First-principles data

Task: estimate the HSE06 result for Fe on Hf's site in monoclinic HfO2 [P21/c] (net spin 5 μB at charge -1 and 4 μB at charge -2).
Answer: generalized coordinate change ΔQ, charge states -1/-2 1.55 amu^½ Å and largest single-atom relaxation between charge states -1 and -2 0.15 Å

Task: estimate the r2SCAN result for the (S_O–Vac_O) defect complex in alpha-quartz silica (net spin 1 μB at charge -1 and 0 μB at charge -2, in a metastable form at charge -2) (remark: the same atoms are lower as another defect; one charge would lose its carrier to a band).
Answer: generalized coordinate change ΔQ, charge states -1/-2 4.41 amu^½ Å and largest single-atom relaxation between charge states -1 and -2 0.55 Å

Task: estimate the HSE06 result for Mg_Si in silicon-I (net spin 2 μB at charge 0 and 1 μB at charge -1) (remark: the spin is unsure).
Answer: generalized coordinate change ΔQ, charge states 0/-1 1.42 amu^½ Å and largest single-atom relaxation between charge states 0 and -1 0.10 Å

Task: estimate the DD-r2SCAN result for Sn_Si in beta-silicon nitride (net spin 0 μB at charge 0 and 1 μB at charge -1) (remark: one charge is never the lowest (negative U)).
Answer: generalized coordinate change ΔQ, charge states 0/-1 4.68 amu^½ Å and largest single-atom relaxation between charge states 0 and -1 0.36 Å

Q: What does HSE06 give for the (Si_Ga–Vac_O) defect complex in IGZO (InGaZnO4) [P2/m] (with its cations ordered, on the O site with 1 Ga + 3 In neighbours at a mean 2.15 Å, net spin 0 μB at charge +3 and 1 μB at charge +2) (remark: one charge is never the lowest (negative U); the pair isn't bound at some charges)?
A: The generalized coordinate change ΔQ, charge states +3/+2 is 3.42 amu^½ Å and the largest single-atom relaxation between charge states +3 and +2 is 0.17 Å.

Q: What does r2SCAN give for the (B_Ga–Vac_Ga) defect complex in hexagonal gallium nitride (net spin 2 μB at charge +1 and 3 μB at charge 0) (remark: the same atoms are lower as another defect; may be a broken-symmetry spin state; the spin is unsure)?
A: The generalized coordinate change ΔQ, charge states +1/0 is 1.23 amu^½ Å and the largest single-atom relaxation between charge states +1 and 0 is 0.07 Å.

Q: What does HSE06 give for Ta_i in 4H-silicon carbide (net spin 1 μB at charge +2 and 0 μB at charge +1)?
A: The generalized coordinate change ΔQ, charge states +2/+1 is 1.29 amu^½ Å and the largest single-atom relaxation between charge states +2 and +1 is 0.08 Å.